{"compound": "hafnium oxide HfO2", "space_group": "Pca21", "system": "polar orthorhombic, axes b < c < a, shear on the (001) plane along [100], other stress components relaxed", "method": "r2SCAN", "remark": "this method missed its lab check; the functionals may not fail in the same way", "normalized ideal shear strength τ_max/G": 0.060}